DFT results

Ba2AgZn (Amm2) by r2SCAN => bulk elastic modulus 20 GPa